Computed values

| compound | space group | case | theory | remark | result |
|---|---|---|---|---|---|
| monoclinic HfO2 | P21/c | Mg on Hf's site next to W on Hf's site, charge +1, spin 1/2, about C1 symmetry, nucleus: Mg with 7 O at 2.01 to 2.41 Å, part of the defect, 2.16 Å from the atom with the most spin | DD-PBE0 on HSE06 geometries | this charge is never the stable one | quadrupole coupling eQVzz/h of ²⁵Mg 4.54 MHz; net spin on the atom (in its Voronoi cell) -0.003 electrons |
| MgO | - | complex of an O-site vacancy and Sc incorporated on the Mg sublattice, charge 0, spin 1/2, about C2v symmetry, nucleus: Mg with 5 O at 2.10 to 2.12 Å, 4.08 Å from the atom with the most spin | HSE06 | - | quadrupole coupling eQVzz/h of ²⁵Mg 0.99 MHz; field-gradient asymmetry η 0.14; net spin on the atom (in its Voronoi cell) -0.021 electrons; net s spin on the atom (in its PAW sphere) -0.003 electrons; net p spin on the atom (in its PAW sphere) -0.002 electrons |
| BN | F-43m | Mg on B's site next to interstitial H, charge +1, spin 1/2, about Cs symmetry, nucleus: Mg with 4 N at 1.83 to 1.86 Å, part of the defect, 1.86 Å from the atom with the most spin | HSE06 | probably depends on the cell's size | quadrupole coupling eQVzz/h of ²⁵Mg -12.6 MHz; field-gradient asymmetry η 0.40; net spin on the atom (in its Voronoi cell) 0.021 electrons; net s spin on the atom (in its PAW sphere) -0.004 electrons; net p spin on the atom (in its PAW sphere) 0.013 electrons; net d spin on the atom (in its PAW sphere) 0.009 electrons |
| GaN | - | complex of Mg incorporated on the Ga sublattice and F incorporated on the N sublattice, charge 0, spin 1/2, about C1 symmetry, nucleus: Mg with 1 F at 1.99 Å and 3 N at 2.01 to 2.02 Å, part of the defect, 3.32 Å from the atom with the most spin | r2SCAN on HSE06 geometries | this charge is never the stable one | quadrupole coupling eQVzz/h of ²⁵Mg 15.8 MHz; net spin on the atom (in its Voronoi cell) 0.025 electrons |
| AlN | - | complex of Mg incorporated on the Al sublattice and Ge incorporated on the Al sublattice, charge +1, spin 1/2, about Cs symmetry, nucleus: Mg with 4 N at 1.99 to 2.20 Å, part of the defect, 2.2 Å from the atom with the most spin | PBEsol on HSE06 geometries | - | quadrupole coupling eQVzz/h of ²⁵Mg 15.2 MHz; net spin on the atom (in its Voronoi cell) 0.020 electrons |